Calculated properties

We ran HSE06 on cubic NaCu3TiSe4 (No. 215) and found that its formation enthalpy is -0.9 eV atom⁻¹.

When tetragonal Pd4Au3Al (No. 139) is calculated with r²SCAN, the formation enthalpy is -0.4 eV atom⁻¹.

When orthorhombic SrCa2Rh (No. 63) is calculated with r²SCAN, the formation enthalpy is -0.3 eV atom⁻¹.

When ScTi4N6 (Cmcm) is calculated with r²SCAN, the formation enthalpy is -1.8 eV atom⁻¹.

We ran HSE06+D3 on rhombohedral TlBiS2 (No. 166) and found that its formation enthalpy is -0.5 eV atom⁻¹.

We ran r²SCAN on monoclinic Cu2Al2Te3Se (No. 5) and found that its formation enthalpy is -0.5 eV atom⁻¹.

We ran r2SCAN+rVV10 on cubic Sc3PbB (No. 221) and found that its formation enthalpy is -0.6 eV atom⁻¹.

We ran r2SCAN+rVV10 on orthorhombic BaYAgTe3 (No. 63) and found that its formation enthalpy is -1.5 eV atom⁻¹.

When tetragonal Fe2B (No. 140) is calculated with r²SCAN, the formation enthalpy is -0.2 eV atom⁻¹. When it is measured, the formation enthalpy is -71.2 kJ/mol (tetragonal).

When Mn8Rh (I4/mmm) is calculated with r²SCAN, the formation enthalpy is -0.1 eV atom⁻¹.

We ran r2SCAN+rVV10 on K2SnTe2 (Cmc21) and found that its formation enthalpy is -0.9 eV atom⁻¹.

When monoclinic TiO(SO4) (No. 15) is calculated with r2SCAN+rVV10, the formation enthalpy is -2.3 eV atom⁻¹. Experiment gives TiO(SO4) (phase not stated) a formation enthalpy of -1637 kJ/mol (298 K).

We ran optB86b-vdW on tetragonal Al2CS (No. 122) and found that its formation enthalpy is -0.7 eV atom⁻¹.

When tetragonal Ti8C3N4 (No. 139) is calculated with r²SCAN, the formation enthalpy is -1.5 eV atom⁻¹.

We ran r2SCAN+rVV10 on orthorhombic ordered Mg0.5Zn0.5S (No. 33) and found that its formation enthalpy is -1.3 eV atom⁻¹.

We ran r²SCAN on tetragonal YNi2Ge2 (No. 139) and found that its formation enthalpy is -0.7 eV atom⁻¹.

We ran r2SCAN+rVV10 on monoclinic TlCuTiS3 (No. 11) and found that its formation enthalpy is -1.0 eV atom⁻¹.

When tetragonal Hg4BeSe5 (No. 82) is calculated with r2SCAN+rVV10, the formation enthalpy is -0.4 eV atom⁻¹.

When La6TbSe8 (Fm-3m) is calculated with r2SCAN+rVV10, the formation enthalpy is -2.3 eV atom⁻¹.

We ran r²SCAN on alpha-Si3N4 and found that its formation enthalpy is -1.3 eV atom⁻¹. As measured, it has a formation enthalpy of -828.9 kJ/mol (α).

We ran r²SCAN on triclinic K3Se5 (No. 1) and found that its formation enthalpy is -0.8 eV atom⁻¹.

We ran HSE06 on orthorhombic RbCuHfTe3 (No. 62) and found that its formation enthalpy is -0.9 eV atom⁻¹.

We ran PBEsol on orthorhombic Zr4CuO2 (No. 63) and found that its formation enthalpy is -1.7 eV atom⁻¹.

When HfCoGe (Pnma) is calculated with r²SCAN, the formation enthalpy is -0.6 eV atom⁻¹.